DFT results

According to r2SCAN+rVV10, TaSb3S8 (space group R-3m) (at 300 K) has a median group velocity vg of the heat carriers in the most thermally resistive direction of 1.4 km s⁻¹ and a median relaxation time of heat-carrying phonons along the lowest-κ direction of 39 ps.